Computed values

pristine Ru(0001), reaction HfI4 → HfI3* + I* at a full inhibitor layer of pyridine (bound by pyridine → pyridine*; 2.5 per nm²), surface cell area 1.57 nm² / rev-vdW-DF2//r2SCAN+rVV10 (remark: not checked against measurements; the inhibitors move aside, over an unknown barrier) / reaction energy with the products still adsorbed, referenced to the separated reactants: -1.45 eV
SiHF2* → SiF2* + H* on Mo(321) / r2SCAN+rVV10//rev-vdW-DF2 (remark: not checked against measurements) / reaction energy with each species adsorbed separately: -0.28 eV